Calculated properties

r²SCAN gives glassy titanium zirconium oxide (Zr/(Ti+Zr) = 0.17) (remark: a learned potential made the glass) a static dielectric constant ε0 of 32.0. r²SCAN with HSE06's shift gives glassy Ge–As–Te (9 at.% Ge, 9 at.% As and 82 at.% Te) (remark: a learned potential made the glass) a refractive index (1550 nm) of 4.677.